With RPBE on rescaled r2SCAN geometries, we obtain for the Mn-P pair (Mn on Cu's site and P on Cu's site) in Cu (Fm-3m) (108-atom host supercell) (remark: not checked against measurements; only an order of magnitude, with no vibrational entropy) a log₁₀ K_eq for the pairing reaction X + Y ⇌ XY at 100 °C (dilute limit, concentrations normalized per host atom) of 2.5 and a log₁₀ K_eq for the pairing reaction X + Y ⇌ XY at 400 °C (dilute limit, concentrations normalized per host atom) of 2.0.